{"compound": "Rb2PdCl2FBr", "space_group": "Amm2, #38", "method": "PET-MAD-S 1.6+D3(BJ) (machine-learned potential)", "elastic-constant Debye temperature TD [K]": 170.6}